Within PBE, Cs2SnBr3I3 (Fmm2) (+1.5% biaxial strain in the (001) plane) is found to have a longest I bond length in the first coordination shell of 2.896 Å and a strain perpendicular to the (001) plane of -1.510 %. Within PBEsol, Sn2F3I (Cmcm) is found to have a longest I bond length in the first coordination shell of 3.803 Å. orthorhombic BaI2 (Pnma) ((001)-plane biaxial strain: +4.5%) was studied in PBE, where its longest I bond length in the first coordination shell equals 3.748 Å and its strain perpendicular to the (001) plane equals -3.373 %. CdGeI4 (Pm) (-2.25% [010] uniaxial strain) was studied in PBE+D3(BJ), where its longest I bond length in the first coordination shell equals 3.022 Å and its average strain perpendicular to the loading direction equals 0.626 %. β-BiI (+0.75% [100] uniaxial strain) was studied in PBE+D3(BJ), where its longest I bond length in the first coordination shell equals 3.129 Å and its average strain perpendicular to the loading direction equals -0.259 %. Within PBEsol, CsPbBr2I (Amm2) is found to have a longest I bond length in the first coordination shell of 3.149 Å. Within PBEsol, CaI2 (Pnnm) (+1.6% [010] uniaxial strain) is found to have a longest I bond length in the first coordination shell of 3.137 Å and an average strain perpendicular to the loading direction of -0.646 %. AuTlI4 (P21/c) (+1% biaxial strain in the (001) plane) was studied in rev-vdW-DF2, where its longest I bond length in the first coordination shell equals 2.698 Å. ordered Zr0.5Ti0.5I4 (C2) ((100)-plane biaxial strain: -1%) was studied in r2SCAN+D3(BJ), where its longest I bond length in the first coordination shell equals 3.023 Å and its strain perpendicular to the (100) plane equals 0.393 %. Within r2SCAN, InI (Cmcm) (-0.8% uniaxial strain along [010]) is found to have a longest I bond length in the first coordination shell of 3.478 Å and an average strain perpendicular to the loading direction of 0.142 %. HgPNI2 (Amm2) (at 3 GPa) was studied in rev-vdW-DF2, where its longest I bond length in the first coordination shell equals 3.010 Å and its volumetric change equals -15.69 %. Tl2SrPbI6 (C2/m) ((001)-plane biaxial strain: -4.5%) was studied in r2SCAN, where its longest I bond length in the first coordination shell equals 3.572 Å and its strain perpendicular to the (001) plane equals 4.062 %.